Ru(EtCp)2 adsorbed on bare β-Si3N4(0001) (associative (non-dissociative) adsorption at 0.67 nm⁻²) was studied in r²SCAN+rVV10 (remark: partly dissociated, with a bond stretched by over 18%; the surface is metastable, as it has a lower form), where its shortest Ru_ads–Si_surf bond distance equals 2.36 angstrom, its shortest Ru_ads–N_surf bond distance equals 2.18 angstrom, its shortest C_ads–Si_surf bond distance equals 1.90 angstrom, its shortest C_ads–N_surf bond distance equals 1.47 angstrom, its largest-magnitude change in Ru-C bond length on adsorption (signed) equals 1.737 angstrom and its largest-magnitude change in C-C bond length on adsorption (signed) equals 0.137 angstrom.